Computed values

CoFeMg2Ge2 in No. 115 was studied in r2SCAN, where its bulk modulus B_0 equals 81 GPa.

CuGe12Si16P3 in P1 was studied in r2SCAN, where its bulk modulus B_0 equals 86 GPa.

ZrF2 in P63/mmc was studied in r2SCAN+rVV10, where its bulk modulus B_0 equals 62 GPa.

Within r2SCAN, BiW5Nb4 in No. 83 is found to have a bulk modulus B_0 of 223 GPa.